Calculated properties

tungsten disilicide (WSi2), (4 3 -1) face, C11b structure, unreconstructed step vicinal to (110), PBEsol rank-3 edge termination at midway chemical potentials, lowest coordination on W (5 neighbours), nonstoichiometry −1 Si per period vs. bulk and terraces | r2SCAN+rVV10 on rescaled PBEsol geometries (remark: not checked against measurements) | work function: 4.08 eV
cobalt (Co) (#225), (354) facet, vicinal to (111), no surface reconstruction | LDA on rescaled PBEsol geometries (remark: not checked against measurements) | work function: 5.06 eV; vs experiment: Co (fcc, Fm-3m): work function = 5 eV
ruthenium (Ru) (#194), cleavage fracture on a (0001) plane decorated with Pt_Ru substitutional defects, Pt coverage 3.95 atoms nm⁻² or 1 per 4 primitive 1×1 cells, no net cell charge, cleavage through a 2.13 Å interlayer gap, Pt on the relaxed free surface after separation | DFT-r2SCAN | work function (of the face with Pt): 5.13 eV
zirconium trialuminide (ZrAl3) (#139), (001) facet, D023 structure, 17.2 Å slab, relaxed in the 1×1 cell, cut between atomic planes 2.14 Å apart, with 1 Al per cell outermost on one side and 2 Al per cell on the other | DFT-r2SCAN (remark: r2SCAN probably overstates the clean faces' magnetism) | work function (on the side cut with 1 Al per cell outermost): 4.06 eV | work function (on the side cut with 2 Al per cell outermost): 4.21 eV
bismuth (Bi) (#166), (10-11) facet, A7 structure, 18.7 Å slab, with a stepped cut in a cell of 9.06 × 9.80 Å at 62° | DFT-r2SCAN (remark: may depend on the slab's thickness) | work function (the lower of its 2 distinct values): 4.00 eV | work function (the higher of its 2 distinct values): 4.06 eV
iridium (Ir) (#225), (5 3 -1) face, vicinal to (110), no surface reconstruction | r2SCAN+rVV10 on rescaled PBEsol geometries (remark: not checked against measurements) | work function: 5.12 eV
molybdenum disilicide (MoSi2) (#139), cleavage fracture on a (001) plane decorated with S_Si substitutional defects, C11b structure, 2.44 S per nm² or 1 per 4 primitive cells of the plane, charge-neutral cell, cleaved between atomic planes 1.33 Å apart, Si-terminated on both sides, S at the relaxed surface after cleavage | DFT-r2SCAN | work function (of the face with S): 4.63 eV
tungsten (W) (#229), (501) facet, vicinal to (100), no surface reconstruction | LDA on rescaled PBEsol geometries (remark: not checked against measurements) | work function: 4.33 eV; vs experiment: W (Im-3m): work function = 4.55 eV (thermionic)
titanium nitride (TiN) (#225), cleavage fracture on a (100) plane decorated with Fe_Ti substitutional defects, 2.79 Fe/nm² (1 per 4 in-plane primitive cells), charge-neutral cell, cleavage between planes 2.12 Å apart, Ti and N outermost on both faces, Fe on the relaxed post-cleavage surface | DFT-r2SCAN | work function (of the face with Fe): 3.03 eV
cobalt disilicide (CoSi2) (#225), cleavage fracture on a (111) plane decorated with Fe_Co substitutional defects, fluorite prototype, 2.05 Fe/nm² or 1 per 4 primitive cells in the plane, uncharged cell, cleavage between planes with d = 1.53 Å, Si outermost on both fracture surfaces, Fe on the surface once the cleaved slab is relaxed | DFT-r2SCAN | work function (of the face with Fe): 5.16 eV
molybdenum (Mo) (#229), cleavage fracture on a (100) plane decorated with Pd_Mo substitutional defects, Pd coverage 2.52 atoms nm⁻² or 1 per 4 primitive 1×1 cells, no net cell charge, cleavage through a 1.58 Å interlayer gap, Pd on the relaxed free surface after separation | DFT-r2SCAN (remark: r2SCAN probably overstates the clean faces' magnetism) | work function (of the face with Pd): 3.76 eV
platinum (Pt) (#225), (465) facet, vicinal to (111), no surface reconstruction | r2SCAN+rVV10 on rescaled PBEsol geometries (remark: not checked against measurements; run without spin, though a magnetic state lies lower) | work function: 5.66 eV; vs experiment: Pt (Fm-3m): work function = 5.65 eV (thermionic)